According to r2SCAN with HSE06 band edges, the point defect Mg(i) in ferroelectric LiTaO3 (remark: a lower state may be missing; a further charge may be stable) has a lowest stable charge of 0.00 e.

According to RPBE, the jump of one host W atom into a neighboring W vacancy in W5Si3 [I4/mcm] (2.73 Å jump with fractional vector -0.2, 0.2, 0, from the 16k W site to an equivalent one) (remark: not checked against measurements) has an energy barrier of 2.82 eV.

At the rev-vdW-DF2//r2SCAN+rVV10 level, the reaction GeCl4(g) → GeCl3* + Cl* (dissociative adsorption) at two neighbouring rebonded atoms at a step's foot (bare Si and bare Si) on otherwise H-covered Si(001)-(2×1) with SB steps (rebonded) (4.73 nm² surface cell) (remark: not checked against measurements) shows an adsorption energy before reaction (negative if bound) of -0.43 eV and a reaction energy (from the separated reactants to the product) of -3.43 eV.

According to transition-state theory on optB88-vdW//r2SCAN+rVV10, the reaction Hf(OtBu)4 → Hf(OtBu)3* + OtBu* (Hf(OtBu)4 = tetrakis(tert-butoxo)hafnium) at a full inhibitor layer of butanethiol (bound by BuSH → C4H9* + S* + ½ H2; 2.7 per nm²) on clean W(110) surface (10 Pa gas pressure, 1.48 nm² cell) (remark: not checked against measurements; the inhibitors move aside, over an unknown barrier; with estimated vibrations) has a log10 of the rate constant of the reaction from the adsorbed state in s⁻¹ (250 °C) of -21.9.

At the scalar-relativistic ωB97M-V level, a single gas-phase pair of neutral Ar and K atoms (lowest electronic state obtained, classical binary collision, repulsive part of the potential only, energy in the centre-of-mass frame) (remark: not checked against measurements) shows a momentum-transfer cross section (at 100 eV) of 3.82 Å², a momentum-transfer cross section (at 300 eV) of 2.08 Å², a momentum-transfer cross section (at 1000 eV) of 0.919 Å² and a momentum-transfer cross section (at 3000 eV) of 0.395 Å².

At the HSE06 on r2SCAN geometries level, an O atom (bonded to 1 In, 2 Ga and 1 Zn at 1.82 to 2.21 Å) in amorphous InGaZnO4 quenched at 270 K/ps (defect-free quenched configuration #7) (remark: such values missed their lab check; a learned potential made the glass) shows a quadrupole coupling C_Q of ¹⁷O of 3.66 MHz.

According to r2SCAN+rVV10, the reaction Si-C + CH3OH → Si-OCH3 + H-C of one molecule with one Si-C bond in amorphous SiCN:H with a hydrogen content of 39 at.% (simulation cell Si36N22C28H54) (single representative site before gas exposure, Si-C length 1.89 Å, attacked Si coordination 3 N + 1 C, leaving C coordination 2 H + 2 Si, angles at C of 107, 110 and 115 deg to the bond) (remark: the glass is a bond-switching model) has a Bader charge of the attacked Si of 3.00 e and a Bader charge of the leaving C of -1.45 e.

According to r2SCAN+rVV10, O3 adsorbed on amorphous SiO2 with 2.1 OSiMe3 and 2.1 OH per nm² (coverage 0.69 per nm², intact) (remark: one small patch, and a learned potential made the glass; the surface is metastable, as it has a lower form; at best metastable, as a reacted form is lower in r2SCAN+rVV10) has a net Bader charge on the adsorbate of -0.03 e and a vacuum level shift on adsorption of -0.04 eV.